Computed values

## Au₃Hg(001) surface [#51]
r²SCAN results
surface energy: 0.62 J/m²

## indium β-alumina (InAl₁₁O₁₇), (0001) surface plane
r²SCAN results
surface energy: 1.09 J/m²

## ZnGaGeN₃(010) surface [#9]
r²SCAN results
surface energy: 1.75 J/m²

## Li₂PtSi(110) surface [#216]
r²SCAN results
surface energy: 0.96 J/m²

## YBi7Au4O18 [P1], (011) surface
r²SCAN results
remark: may be polar
surface energy: 0.58 J/m²

## half-Heusler YNiBi(100) surface, treated as non-magnetic
r²SCAN results
surface energy: 1.19 J/m²

## Bi₂OSe₂(100) surface [#12]
r²SCAN+rVV10 results
surface energy: 0.25 J/m²

## Rh₃AlBi₂(0001) surface [#193]
r²SCAN results
surface energy: 0.71 J/m²